With PBE0-D3(BJ), we obtain for gaseous In(NMe2)2(OH) a dipole moment of 2.03 D, a HOMO energy of -5.82 eV, a calculated HOMO-LUMO gap of 4.70 eV, a zero-point energy of 459.9 kJ/mol, a standard entropy at 298 K of 485 J/(mol K) and a harmonic wavenumber of the strongest infrared band of 2959 cm-1. Calculations on gaseous MnCl with PBE0-D3(BJ) yield a dipole moment of 2.85 D, a HOMO energy of -5.83 eV, a calculated HOMO-LUMO gap of 3.35 eV, a zero-point energy of 2.3 kJ/mol, a standard entropy at 298 K of 254 J/(mol K) and a harmonic wavenumber of the strongest infrared band of 379 cm-1.